{"formula": "gaseous GaCl3(PH3)", "case": "name: trichloro(phosphine)gallium", "xc": "ωB97M-V//ωB97X-D3(BJ)", "Ga 4s character of the excess-electron orbital in the fragmented anion [%]": 36, "Cl 3p character of the excess-electron orbital in the fragmented anion [%]": 34, "Ga 4p character of the excess-electron orbital in the fragmented anion [%]": 23, "fraction of the fragmented anion's excess-electron orbital lying outside the occupied free-atom shells [%]": 6, "rms radius of the added electron's orbital after fragmentation of the anion [Å]": 2.0}